First-principles data

With r²SCAN, we obtain for tetragonal Ti₃W₂Zn(110) surface (space group P4/mmm) (film thickness 6.7 Å) a density of states within about 0.2 eV of the Fermi level of 1.230 states/eV per atom.